Calculations on an O vacancy near the interface of Hf$_{0.5}$Zr$_{0.5}$O$_{2}$/SiO$_{2}$ on Si(001) (2.1 Å into the amorphous SiO2 from interface 2, the first interface of SiO2 with Hf0.5Zr0.5O2, at a site bonded to 2 Si) with hybrid DFT (HSE06) (remark: one site in one model; includes a wider rearrangement of the stack; not converged with the cell's size; this method missed its lab check) yield an effective correlation energy U (charge +1) of -0.78 eV. Calculations on an O atom (bonded to 3 In; 1.79 Å from the defect) at interstitial H (charge +1; as a hydroxyl; nearest metals Zn at 2.5 Å, In at 2.8 Å, In at 2.9 Å, In at 3.0 Å and In at 3.0 Å) in amorphous indium gallium zinc oxide with an atomic ratio of In:Ga:Zn = 10:1:1 with LAK on r2SCAN geometries (remark: such values missed their lab check; a learned potential made the glass; the structure isn't a minimum in HSE06; includes a lasting rearrangement of the glass) yield a quadrupole coupling C_Q of ¹⁷O of -3.69 MHz. Calculations on an O atom (bonded to 2 In and 1 Zn; 3.86 Å from the defect) at an O vacancy (charge 0; the missing O was bonded to 3 In and 1 Zn; nearest metals In at 2.0 Å, In at 2.2 Å, In at 2.5 Å, Zn at 3.3 Å and In at 3.5 Å) in amorphous InZnO_x (In/Zn = 5/1) with DFT (r2SCAN) (remark: not checked against measurements; a learned potential made the glass; it may ionize in a larger cell; with the core hole its sign may differ) yield an initial-state O 1s binding-energy shift (relative to its element's mean in the defect-free film) of 0.09 eV and an initial-state O 1s binding-energy shift (relative to the same atom without the defect) of -0.14 eV. With ωB97X-D3(BJ), we obtain for the transition state of the gas-phase protolysis MoF5 + (CH3)3CNH2 → Mo((CH3)3CNH)F4 + HF (doublet path) a magnitude of the imaginary frequency of 201 cm-1, a total Hirshfeld charge on the first reactant's atoms of -0.14 e and a net spin population on the first reactant's atoms of 0.98. With r2SCAN on r2SCAN+rVV10 geometries, we obtain for a C atom (bonded to H and 2 C; one of 2 alike) of intact adsorbed InCp on clean (111) surface of copper (surface concentration Γ = 1.14 nm⁻²) a Bader charge of C (ground state) of -0.17 e, a Bader charge of C (with the core hole, counting its charge) of -1.27 e and an adsorbate's gain of Bader electrons with the core hole (which overstates the charge transfer) of 0.60. With r2SCAN+rVV10, we obtain for the band of the up-and-down vibration of H bonded to three Mo (mixed with the in-plane vibration of H bonded to three Mo; one mode per cell) at the reacting site after the step NH3 → NH2* + H* (NH3 dissociates at a bond to H) on half a monolayer of O in threefold-hollow sites on Mo(110), 2×1 (1.1 nm² surface cell) (remark: such values missed their lab check in r2SCAN+rVV10; the product may have lower forms) a harmonic wavenumber of 1348 cm-1 and a harmonic wavenumber with D in place of H of 954 cm-1. Calculations on the ligand transfer F* + Ga(CH3)3 → CH3* + GaF(CH3)2, which hands CH3 to a top Hf atom (originally bonded to 5 F and 1 O) on am-HfO$_{2}$ with 6.7 F per nm² of surface (1.19 nm² supercell) with r2SCAN+rVV10 (remark: this method missed its lab check on barriers; a higher saddle may lie on the way; a lower path may exist; one patch of a glass that a learned potential made; the barrier may be largely the molecule's release from another site; the saddle may be that of another motion; the surface is metastable, as it has a lower form) yield an activation barrier (from the adsorbed state) of 1.62 eV, a transition-state energy (relative to the separated reactants) of 0.57 eV and a reverse barrier (from the adsorbed products) of 1.23 eV. Calculations on the pre-abstraction complex for Nb(CH$_{3}$)$_{3}$Cl$_{2}$ + Cl → Nb(CH$_{2}$)(CH$_{3}$)$_{2}$Cl$_{2}$ + HCl (gas phase) (doublet state) with ωB97M-V//ωB97X-D3(BJ) (remark: not checked against measurements) yield an enthalpy at 298 K relative to the separated reactants of -35.3 kJ/mol. With rev-vdW-DF2, we obtain for the band of the O-H stretch of OH bonded to Si (one mode per cell) at the reacting site before the step Hf-O-H* + HfCl4 → Hf-O-HfCl3* + HCl (earlier: HfCl4 binds at O-H and loses Cl as HCl, then H2O replaces the grafted group's Cl with OH, releasing HCl (three times)) on OH-terminated α-cristobalite SiO$_{2}$(101) with 4.9 single Si-OH groups per nm² (1.6 nm² surface cell) (remark: not checked against measurements) an infrared intensity (per cell, field normal to the surface) of 6.3 km/mol. With LC-ωPBE-D3(BJ)/SMD//B3LYP-D4, we obtain for F⁻-induced cleavage of the Si-C bond of Si(OH)$_{3}$-CH$_{2}$F in water (cluster model of an as-deposited or plasma-treated low-k film) (1 M etchant, 3 more waters treated explicitly, associative channel) (remark: this method missed its lab check) a Gibbs energy of the reactant complex relative to the separated reactants (25 °C) of 13.3 kJ/mol, a Gibbs energy of the first transition state relative to the separated reactants (Si-F forms, 25 °C) of 38.4 kJ/mol, a Gibbs energy of the intermediate relative to the separated reactants (adduct, 25 °C) of 31.2 kJ/mol, a Gibbs energy of the second transition state relative to the separated reactants (Si-C breaks and H transfer, 25 °C) of 148.7 kJ/mol and a Gibbs energy of the product complex relative to the separated reactants (25 °C) of -67.0 kJ/mol. Calculations on H$_{2}$O* → OH* + H* on Ru(0001) already carrying 9.8 × 10¹⁴ CO/cm² (supercell area of 1.02 nm²) with RPBE//rev-vdW-DF2 yield an activation barrier from the adsorbed reactant of 1.43 eV, a reverse activation barrier from the separately adsorbed products of 1.24 eV and an energy of the transition state less that on the clean surface, both relative to the gas of 0.44 eV. With hybrid DFT (HSE06), we obtain for an In-vacancy complex (VGe–InGe) in diamond-cubic germanium (space group Fd-3m) (at the measured lattice, charge 0, spin 1/2, about C2h symmetry, nucleus: Ge with 3 Ge at 2.45 to 2.49 Å and 1 In at 2.90 Å, 3.8 Å from the atom with the most spin, mean of 4 alike) (remark: probably depends on the cell's size; sensitive to the k-mesh; rough, as it's sensitive to the k-mesh; the isotropic part lacks core polarization) a principal ⁷³Ge hyperfine value (smallest in size) of -9.97 MHz, a principal ⁷³Ge hyperfine value (middle in size) of -10.2 MHz and a principal ⁷³Ge hyperfine value (largest in size) of -15.5 MHz. With harmonic transition-state theory on rev-vdW-DF2, we obtain for the reaction HfCp2Cl* → HfCpCl* + (Cp)* on Hf/N-terminated HfN(100) (remark: this method missed its lab check on barriers) a log10 of the forward rate constant in s⁻¹ (200 °C) of 11.3, a log10 of the forward rate constant in s⁻¹ (300 °C) of 11.6, a log10 of the forward rate constant in s⁻¹ (400 °C) of 11.8 and a log10 of the backward rate constant in s⁻¹ (300 °C, per site at unit coverages) of 7.6. With RPBE, we obtain for zinc(II) selenide (space group F-43m) (tensile loading in the [111] direction, uniaxial stress state) a true tensile stress (at 1% tensile strain) of 0.86 GPa, a true tensile stress (at 2.5% tensile strain) of 2.08 GPa, a true tensile stress (at 5% tensile strain) of 3.99 GPa, a true tensile stress (at 7.5% tensile strain) of 5.56 GPa, a true tensile stress (at 10% tensile strain) of 6.60 GPa and a true tensile stress (at 11.2% tensile strain) of 6.75 GPa. Calculations on an O atom (bonded to 3 In and 1 Ga; 2.95 Å from the defect) at an O vacancy with one H 2.8 Å away (charge -1; as H on metal; the missing O was bonded to 2 In and 2 Ga; the metals nearest to the vacant site are In at 1.8 Å, Ga at 1.9 Å, In at 2.2 Å, Ga at 2.5 Å and Ga at 3.6 Å) in amorphous In-Ga oxide (In:Ga = 2:1) with DFT (r2SCAN) (remark: not checked against measurements; a learned potential made the glass; metals trap two of the electrons, and in HSE06 such forms are almost never as stable as charge +1; includes a lasting rearrangement of the glass; without the cell's charged background, about 0.2 eV higher per unit of positive charge; with the core hole its sign may differ) yield an initial-state O 1s binding-energy shift (relative to its element's mean in the defect-free film) of 0.22 eV and an initial-state O 1s binding-energy shift (relative to the same atom without the defect) of 0.09 eV. Calculations on a Ga atom (bonded to 5 O; 3.29 Å from the defect) at an O vacancy holding one H (charge -1; as H on metal; the missing O was bonded to 2 Ga and 1 Zn; nearest metals Ga at 1.7 Å, Zn at 2.0 Å, Ga at 2.5 Å, Zn at 3.0 Å and Ga at 3.1 Å) in amorphous GaZnO_x (Ga/Zn = 2/1) with DFT (r2SCAN) (remark: not checked against measurements; a learned potential made the glass; metals trap two of the electrons; without the cell's charged background, about 0.2 eV higher per unit of positive charge; with the core hole its sign may differ) yield an initial-state Ga 1s binding-energy shift (relative to its element's mean in the defect-free film) of -0.11 eV and an initial-state Ga 1s binding-energy shift (relative to the same atom without the defect) of -0.21 eV.